First-principles data

crystal	space group	functional	distance between the nearest lithium and chlorine atoms [Å]	distance between the nearest strontium and chlorine atoms [Å]	distance between the nearest indium and chlorine atoms [Å]
LiSrIn₂Cl₅	Cmc2₁	r²SCAN+rVV10	2.32	2.87	3.03